DFT results

the [Sb(C₂H₄NO₂)(OH)₂(H₂O)] species in an aqueous medium (roughly square pyramidal, singlet, ligand bound by 1 amine N and 1 carboxyl O; ligand, in any protonation state: glycinate) was studied in ωB97M-V/SMD//B3LYP-D4 with no outer waters, where its partial charge on Sb from IAO population analysis equals 1.58 e, its intrinsic atomic orbital charge on the glycinate ligand equals -0.51 e, its ⟨q_IAO⟩ of the OH ligands equals -0.56 e, its net charge on the water ligand from IAO population analysis equals 0.05 e and its maximum hydrogen IAO charge equals 0.416 e.